Computed values

At the HSEsol level, VB₃ (vanadium boride) (R3̄m) shows a density of states within about 0.2 eV of the Fermi energy of 0.108 states/eV per atom.
According to r²SCAN, the (001) facet of VW₅Mo₆ intermetallic (Immm) (19.9 Å thin film) (remark: doubtful) has a density of states within about 0.2 eV of the Fermi energy of 0.582 states/eV per atom.
At the BLYP level, the (11-20) surface of Nb2AuC (R3m) (9.4 Å film) shows a density of states within about 0.2 eV of the Fermi energy of 0.630 states/eV per atom.
At the GGA-PBEsol level, a (101) film of LaY2Sc2 (about 12 Å thick (on the ordered crystal's own axes), with Zr for the outermost Sc) shows a density of states within about 0.2 eV of the Fermi energy of 1.713 states/eV per atom.
According to r²SCAN, the (100) facet of Ca₆AuAg intermetallic (I4/mmm) (7.8 Å thin film) (remark: doubtful) has a density of states within about 0.2 eV of the Fermi energy of 0.983 states/eV per atom.
According to r²SCAN, a (10-11) film of Ta2W3Mo2 (about 11 Å thick (on the ordered crystal's own axes)) has a density of states within about 0.2 eV of the Fermi energy of 0.667 states/eV per atom.
According to LDA, the (001) surface of AuHf (P4/nmm) (6.3 Å film) has a density of states within about 0.2 eV of the Fermi energy of 2.044 states/eV per atom.
At the rMS-RPBEl level, the (0001) facet of Ca₃Mg₄ intermetallic (P6₃/m) (5.4 Å thin film) (remark: doubtful) shows a density of states within about 0.2 eV of the Fermi energy of 1.247 states/eV per atom.
At the GGA-PBEsol level, a (110)-cut slab of Ti₂WRh intermetallic (~9 Å thick, outermost Ti replaced by Zr) shows a density of states within about 0.2 eV of the Fermi energy of 1.066 states/eV per atom.
At the r2SCAN+SOC level, the (112̄0) facet of La₂GaTe (lanthanum gallium telluride) (R3̄m) (10.8 Å thin film) shows a density of states within about 0.2 eV of the Fermi energy of 0.629 states/eV per atom.
According to r2SCAN+D3(BJ), a sheet of 1T-TiSSe (P3m1) (2 layers) has a density of states within about 0.2 eV of the Fermi energy of 0.195 states/eV per atom.
At the r2SCAN+SOC level, a (010)-oriented Sc₅As₄Se surface (Immm) (10.8 Å thin film) shows a density of states within about 0.2 eV of the Fermi energy of 0.235 states/eV per atom.
At the GGA-PBEsol level, Mn₃Ni intermetallic (P6₃/mmc) shows a density of states within about 0.2 eV of the Fermi energy of 0.647 states/eV per atom.
At the r²SCAN level, the (110) facet of YbAu₂ intermetallic (I4/mmm) (10.3 Å thin film) (remark: doubtful) shows a density of states within about 0.2 eV of the Fermi energy of 4.115 states/eV per atom.
At the LDA level, the (010) facet of RhPtGe₂ (rhodium platinum germanide) (Pmn2₁) (5.5 Å thin film) shows a density of states within about 0.2 eV of the Fermi energy of 0.657 states/eV per atom.
According to r²SCAN, the (100) facet of RhCuSe₄ (rhodium copper selenide) (P2/m) (9.6 Å thin film) has a density of states within about 0.2 eV of the Fermi energy of 0.606 states/eV per atom.
At the r²SCAN level, the (112̄0) facet of Cu₆InSn intermetallic (P6̄m2) (5.4 Å thin film) shows a density of states within about 0.2 eV of the Fermi energy of 0.331 states/eV per atom.
At the optB88-vdW level, the (001) facet of Sr₂P (strontium phosphide) (Fd3̄m) (12.5 Å thin film) shows a density of states within about 0.2 eV of the Fermi energy of 0.484 states/eV per atom.
According to vdW-DF-C09, a (112̄0)-cut slab of TaNi₂P₂ (tantalum nickel phosphide) (~15 Å thick, indexed on the ordered crystal's axes, outermost Ni replaced by Ru) has a density of states within about 0.2 eV of the Fermi energy of 0.585 states/eV per atom.
At the r²SCAN level, a (100)-cut slab of La₂Pd₂Ge (lanthanum palladium germanide) (slab thickness of about 11 Å, surface indexed in the ordered cell) shows a density of states within about 0.2 eV of the Fermi energy of 0.508 states/eV per atom.
At the r²SCAN level, the (10-10) surface of VMoSi (P-62m) (5.7 Å film) shows a density of states within about 0.2 eV of the Fermi energy of 0.825 states/eV per atom.
According to PBEsol+SOC, the (110) facet of FeCo₂Pt intermetallic (P4mm) (3.7 Å thin film) has a density of states within about 0.2 eV of the Fermi energy of 1.162 states/eV per atom, a largest local magnetic moment (spin contribution) of 2.913 Bohr magnetons and a magnitude of the largest atomic orbital magnetic moment of 0.101 Bohr magnetons.
At the optB88-vdW level, the (100) facet of Cu₂Zn₃ intermetallic (Fdd2) (4.3 Å thin film) (remark: doubtful) shows a density of states within about 0.2 eV of the Fermi energy of 0.307 states/eV per atom.
At the r²SCAN level, a (110)-oriented Ti₃NSe surface (Cmcm) (12.2 Å thin film) shows a density of states within about 0.2 eV of the Fermi energy of 0.544 states/eV per atom.